| Compound | Symmetry | Case | Functional | Ionization energy [eV] |
|---|---|---|---|---|
| (100) monoclinic gallium(III) oxide surface | - | film 12.1 angstroms in thickness | HSE06@PBE | 8.4 |
| (11$\bar{2}$0) In$_{2}$AlP$_{2}$As surface | P3m1 | film 4.2 angstroms in thickness | HSE06@PBE | 5.9 |